When a single F atom inserted into amorphous Ti42Si8N50 (averaged over supercells, most stable site in each) is calculated with r²SCAN (remark: a most stable site has a host atom moved to another place, and a lower one may have been missed; a learned potential made the glass), the first-shell coordination number of F is 3.